DFT results

[rev-vdW-DF2] clean Si(001)-2×1, band of the Si-H stretch of SiH bonded to three Si (one mode per cell) at the reacting site after the step Ge2H6(g) → Ge2H5* + H* (at neighbouring atoms of two dimers in one row (bare Si and bare Si)), 2.4 nm² cell (remark: not checked against measurements; the product may have lower forms): out-of-plane IR intensity per cell = 9.8 km/mol